Calculated properties

Hf2Zr6AsP7 (space group Fmm2), close pair by DFT (PBEsol) => average DOS within approximately ±0.4 eV of the Fermi level 0.438 states/eV per atom